Computed values

Calculations on an In atom (bonded to 6 O; 2.60 Å from the defect) at interstitial H (charge -1; as a hydroxyl; nearest metals Zn at 2.4 Å, In at 2.6 Å, In at 2.6 Å, In at 3.0 Å and In at 3.0 Å) in amorphous In-Ga-Zn oxide (In:Ga:Zn = 4:2:3) with DFT-r2SCAN (remark: such values missed their lab check, which had only other elements; a learned potential made the glass; it may ionize in a larger cell; metals trap two of the electrons, and in HSE06 such forms are almost never as stable as charge +1; includes a lasting rearrangement of the glass) yield a QCC C_Q for In-115 of 246 MHz and a η_Q of 0.60.
Calculations on an In atom (neighbours O at 2.04, 2.11 and 2.12 Å; H at 1.71 Å; nearest metal In at 3.23 Å; 1.71 Å from the defect) at an O vacancy holding one H (charge -1; as H on metal; the missing O was bonded to 3 In and 1 Zn; nearest metals Zn at 1.6 Å, In at 1.9 Å, In at 2.4 Å, In at 2.4 Å and Ga at 3.5 Å) in amorphous InGaZnO4 with r2SCAN ΔSCF (remark: not checked against measurements; a learned potential made the glass; metals trap two of the electrons, and in HSE06 such forms are almost never as stable as charge +1; without the cell's charged background, about 0.2 eV higher per unit of positive charge) yield a ΔE_B(In 3d) with respect to the pristine-film In average of 0.11 eV.